Computed values

Calculations on Ge2STe (P4/mmm) with LAK (remark: doubtful: it includes the strain energy of another functional's geometry) yield a formation enthalpy of 0.16 eV/atom.

Calculations on Ge2SbAlTe5 (P3m1) with PBE+SOC (remark: doubtful: it includes the strain energy of another functional's geometry) yield a formation enthalpy of -0.16 eV/atom.

Calculations on orthorhombic ReB4 (Immm) with optB88-vdW (remark: doubtful: it includes the strain energy of another functional's geometry) yield a formation enthalpy of -0.01 eV/atom.

Calculations on tetragonal LiAgCl2 (P4/mmm) with DFT (PBE) yield a formation enthalpy of -0.94 eV/atom.

With PET-OMAD-S+D3(BJ) (machine-learned potential), we obtain for Ga2TeSe (R3m) a formation enthalpy of -0.36 eV/atom.

Calculations on cubic PbSe (F-43m) with r²SCAN+rVV10 (remark: doubtful: it includes the strain energy of another functional's geometry) yield a formation enthalpy of -0.38 eV/atom. In the lab, PbSe (clausthalite, Fm-3m) shows a formation enthalpy of -24.6 kcal/mol.

With DFT (PBEsol), we obtain for InGa2AlO6 (R3) a formation enthalpy of -2.12 eV/atom.

Calculations on TiHfCN (P4/mmm) with DFT (PBEsol) yield a formation enthalpy of -1.41 eV/atom.

Calculations on monoclinic TiTaAg2 (P2/m) with DFT (PBE) yield a formation enthalpy of 0.23 eV/atom.

With DFT (PBE), we obtain for hexagonal ScGa2AlO6 (P-6m2) a formation enthalpy of -2.36 eV/atom.

Calculations on LaNi2Cd4 (P42/mnm) with DFT (PBE) yield a formation enthalpy of -0.18 eV/atom.

With DFT (r2SCAN), we obtain for tetragonal ordered SrHf0.5Zr0.5O3 (I4/m) (remark: doubtful: it includes the strain energy of another functional's geometry) a formation enthalpy of -3.69 eV/atom.

Calculations on trigonal Mn2ZnTe3 (P-3m1) with MACE-MPA-0 (machine-learned potential) yield a formation enthalpy of -0.16 eV/atom.

Calculations on trigonal SnSi2C3 (P3m1) with DFT (PBE) yield a formation enthalpy of 0.36 eV/atom.

With PET-OMat-S (machine-learned potential), we obtain for Ba3Pb3Ta4S16 (C2/m) a formation enthalpy of -1.09 eV/atom.

With PBE+U, we obtain for orthorhombic SrGdAgGe3 (Fddd) a formation enthalpy of -0.51 eV/atom.

Calculations on trigonal TlAlPAs (P3m1) with MACE-MPA-0 (machine-learned potential) yield a formation enthalpy of -0.15 eV/atom.

With MACE-MPA-0 (machine-learned potential), we obtain for monoclinic Cu2GeO2 (C2/c) a formation enthalpy of -0.77 eV/atom.

With WC, we obtain for LuAlTa2O8 (P2) (remark: doubtful: it includes the strain energy of another functional's geometry) a formation enthalpy of -3.08 eV/atom.

Calculations on hexagonal TiMo2N3 (P-6m2) with DFT (r2SCAN) yield a formation enthalpy of -0.89 eV/atom.

Calculations on rhombohedral AgNiPBr (R3m) with DFT (r2SCAN) (remark: doubtful: it includes the strain energy of another functional's geometry) yield a formation enthalpy of -0.13 eV/atom.

With revPBE+D3(BJ), we obtain for monoclinic ordered SnGe0.5Si1.5N4 (Pm) (remark: doubtful: it includes the strain energy of another functional's geometry) a formation enthalpy of -0.34 eV/atom.

Calculations on VSiCSn (P3m1) with DFT (PBE) yield a formation enthalpy of 0.74 eV/atom.

With DFT (PBEsol), we obtain for WO3 (P4/nmm) a formation enthalpy of -2.20 eV/atom. In the lab, WO3 (monoclinic, P21/c) shows a formation enthalpy of -842.7 kJ/mol (298 K).